According to HSE06+D3(BJ), Ti2HgCl4 (C2/m) (pressure: 0.5 GPa) has a computed bandgap energy of 0.58 eV. According to HSE06 hybrid DFT, B5Bi2As2Sb (R3m) (+1% (0001) biaxial strain) has a computed bandgap energy of 0.96 eV. According to optB88-vdW, Rb2PdP2 (Cmcm) has a computed bandgap energy of 1.07 eV. According to LAK, TaOsRh2 (C2/m) has a computed bandgap energy of 0.00 eV. At the r2SCAN meta-GGA level, Ba2SrCaSe4 (P2/m) shows a computed bandgap energy of 2.35 eV. According to GW (G0W0 from HSE06), Li2HOCl (P4mm) has a computed bandgap energy of 8.93 eV. At the r2SCAN meta-GGA level, SrAgGaN (P4/nmm) (with the lattice vectors of SrCuGaN) shows a computed bandgap energy of 0.00 eV. According to HSE06 hybrid DFT, ScTaMo4 (F-43m) has a computed bandgap energy of 0.00 eV. At the MS0 level, β-Bi2O3 shows a computed bandgap energy of 1.81 eV. Experiment gives it a band gap of 2.58 eV (β, tetragonal). According to GW (G0W0 from PBEsol), YN (P63/mmc) (+4.5% shear strain between [1-100] and [11-20]) has a computed bandgap energy of 1.62 eV. In experiments on unstrained YN (Fm-3m), the band gap is 1.5 eV. At the HSE06+D3(BJ) level, SnPt2S4Se2 (P3m1) (-3% [1-100] uniaxial strain) shows a computed bandgap energy of 0.69 eV. At the HSE06 hybrid DFT level, ordered Ga2Te1.5Se1.5 (P1) (pressure: 8 GPa) shows a computed bandgap energy of 1.57 eV.